Simulation summary

1. hexagonal germanium oxide, aluminum substitutional on germanium, charge +1, spin 1, about C2 symmetry, nucleus: Ge with 4 O at 1.71 to 1.86 Å, 1.86 Å from the atom with the most spin, mean of 2 alike: DD-PBE0 on HSE06 geometries quadrupole coupling eQVzz/h of ⁷³Ge -63.2 MHz, net spin on the atom (in its Voronoi cell) -0.010 electrons